1. low-density a-InGaZnO$_4$ (ρ = 5.53 g/cm³), Ga atom (bonded to 4 O; 3.58 Å from the defect) at interstitial H (charge -1; as H on metal; nearest metals In at 1.8 Å, In at 2.3 Å, Ga at 3.2 Å, Zn at 3.5 Å and Ga at 3.5 Å): r²SCAN (remark: such values missed their lab check; a learned potential made the glass; usually not the lowest form at this charge) quadrupole coupling C_Q of ⁷¹Ga -9.3 MHz, field-gradient asymmetry η 0.83